[PET-OMat-S (machine-learned potential)] Ta2NbTe4 in Pm: GH = 32.18 GPa, polycrystalline Young's modulus (Hill) = 81.78 GPa, highest zone-center phonon frequency of the computed cell = 233.1 1/cm, alloy formation enthalpy from the P63/m parent compounds Nb3Te4 and Ta3Te4 = 0.321 meV per atom, polycrystalline Poisson's ratio ν (Hill average) = 0.271, isotropic aggregate VP = 3.439 km s⁻¹
[SevenNet-l3i5 (machine-learned potential)] La4Ni4FeRu3Al8 in I-42m: GH = 25.14 GPa, polycrystalline Young's modulus (Hill) = 69.44 GPa, highest zone-center phonon frequency of the computed cell = 351.9 1/cm, alloy formation enthalpy from the P4/nmm parent compounds LaNiRuAl2 and LaNiFeAl2 = 7.198 meV per atom, polycrystalline Poisson's ratio ν (Hill average) = 0.381, isotropic aggregate VP = 4.562 km s⁻¹
[PET-OMat-S (machine-learned potential)] Ga6AlBN4As4 in P1: GH = 51.70 GPa, polycrystalline Young's modulus (Hill) = 130.6 GPa, highest zone-center phonon frequency of the computed cell = 789.2 1/cm, alloy formation enthalpy from the Cm parent compounds Ga3BN2As2 and Ga3AlN2As2 = 4.264 meV per atom, polycrystalline Poisson's ratio ν (Hill average) = 0.263, isotropic aggregate VP = 5.543 km s⁻¹
[r2SCAN+D3(BJ)] InGeTe3 in P-31m: GH = 15.08 GPa, polycrystalline Young's modulus (Hill) = 37.88 GPa, C11 = 77.73 GPa, C12 = 24.92 GPa, C13 = 9.30 GPa, C33 = 27.09 GPa
[MACE-MPA-0 (machine-learned potential)] Fe3Ni3Pt8In2 in Fmm2: GH = 69.78 GPa, polycrystalline Young's modulus (Hill) = 186.4 GPa, highest zone-center phonon frequency of the computed cell = 211.5 1/cm, alloy formation enthalpy from the Pmmm parent compounds Fe3Pt4In and Ni3Pt4In = -37.01 meV per atom, polycrystalline Poisson's ratio ν (Hill average) = 0.336, isotropic aggregate VP = 4.341 km s⁻¹
[PBEsol] K4Ag2Au2SeS3 in Imm2: GH = 17.76 GPa, polycrystalline Young's modulus (Hill) = 46.13 GPa, highest zone-center phonon frequency of the computed cell = 278.7 1/cm, alloy formation enthalpy from the P-6m2 parent compounds K2AgAuS2 and K2AgAuSe2 = -0.687 meV per atom, polycrystalline Poisson's ratio ν (Hill average) = 0.299, isotropic aggregate VP = 3.441 km s⁻¹
[PET-MAD-S 1.6+D3(BJ) (machine-learned potential)] Be2Zn2Te3Se in Pm: GH = 32.85 GPa, polycrystalline Young's modulus (Hill) = 82.42 GPa, highest zone-center phonon frequency of the computed cell = 481.1 1/cm, alloy formation enthalpy from the Pmc21 parent compounds BeZnTe2 and BeZnSe2 = 30.97 meV per atom, polycrystalline Poisson's ratio ν (Hill average) = 0.254, isotropic aggregate VP = 4.312 km s⁻¹
[PBEsol] CsCaInBr6 in P312: GH = 4.13 GPa, polycrystalline Young's modulus (Hill) = 11.12 GPa, C11 = 21.64 GPa, C12 = 12.27 GPa, C13 = 8.83 GPa
[PBEsol] Pd2NiTe6 in P-31m: GH = 29.48 GPa, polycrystalline Young's modulus (Hill) = 76.85 GPa, C11 = 127.3 GPa, C12 = 54.19 GPa, C13 = 41.38 GPa, C33 = 79.14 GPa
[MACE-MPA-0 (machine-learned potential)] IrCoGeO6 in P-31m: GH = 22.21 GPa, polycrystalline Young's modulus (Hill) = 62.56 GPa, C11 = 163.4 GPa, C12 = 93.59 GPa, C13 = 81.22 GPa, C33 = 184.8 GPa
[SevenNet-0 (machine-learned potential)] BaSr2CaO4 in P4/mmm: GH = 43.82 GPa, polycrystalline Young's modulus (Hill) = 111.7 GPa, highest zone-center phonon frequency of the computed cell = 318.9 1/cm, polycrystalline Poisson's ratio ν (Hill average) = 0.275, isotropic aggregate VP = 5.444 km s⁻¹, polycrystalline transverse sound velocity = 3.034 km s⁻¹
[HSE06] Cd2STe in I-42d: GH = 16.46 GPa, polycrystalline Young's modulus (Hill) = 44.35 GPa, C11 = 61.36 GPa, C12 = 41.73 GPa, C13 = 42.16 GPa, C33 = 61.05 GPa
[PET-OMat-S (machine-learned potential)] TaIr2 in I41/amd: GH = 135.4 GPa, polycrystalline Young's modulus (Hill) = 351.7 GPa, C11 = 451.1 GPa, C12 = 242.9 GPa, C13 = 193.8 GPa, C33 = 453.9 GPa
[EAM (force field)] Ti3Mo2Al in P4/mmm (remark: doubtful: it relaxed to a cell whose proportions differ from the given one's by over 8%): GH = 53.55 GPa, polycrystalline Young's modulus (Hill) = 141.2 GPa, C11 = 196.2 GPa, C12 = 104.4 GPa, C13 = 110.1 GPa, C33 = 140.2 GPa
[EAM (force field)] MoFe4 in I4/m: GH = 83.23 GPa, polycrystalline Young's modulus (Hill) = 217.0 GPa, C11 = 290.0 GPa, C12 = 108.9 GPa, C13 = 150.3 GPa, C33 = 259.9 GPa
[SevenNet-l3i5 (machine-learned potential)] AlGa5P2As4 in C2/m: GH = 25.66 GPa, polycrystalline Young's modulus (Hill) = 68.40 GPa, highest zone-center phonon frequency of the computed cell = 294.4 1/cm, polycrystalline Poisson's ratio ν (Hill average) = 0.333, isotropic aggregate VP = 4.322 km s⁻¹, polycrystalline transverse sound velocity = 2.164 km s⁻¹